We ran GGA-PBEsol on Zn₂Ag₂TeO₆ (C2/m) and found that its strong-absorption edge at α = 10 × 10⁴ cm⁻¹ is 3.267 eV, its R at 589 nm is 16.02 %, its real refractive index (589 nm) is 2.333, its k at 589 nm is 0.062, its real refractive index (193 nm) is 1.887 and its k at 193 nm is 0.990.
We ran LAK on Si₂As₂O (Cmc2₁) and found that its strong-absorption edge at α = 10 × 10⁴ cm⁻¹ is 2.872 eV, its R at 589 nm is 26.29 %, its real refractive index (589 nm) is 3.103, its k at 589 nm is 0.054, its real refractive index (193 nm) is 1.866 and its k at 193 nm is 2.062.